Calculated properties

1. a-HfO2 slab with 6.7 surface OH per nm², reaction O-H* + HfCpCl3 → O-HfCl3* + CpH (HfCpCl3 = trichloro(cyclopentadienyl)hafnium) at a full inhibitor layer of (dimethylamino)trimethylsilane (bound by SiMe3(NMe2) + H* → SiC3H9* + C2H7N; 2.5 per nm²), lateral cell area 1.19 nm², under 10 Pa of gas: transition-state theory on HSE06-D3(BJ)//r2SCAN+rVV10 (remark: not checked against measurements; one patch of a glass that a learned potential made; with estimated vibrations) log10 of the rate constant of the reaction from the adsorbed state in s⁻¹ (250 °C) -5.5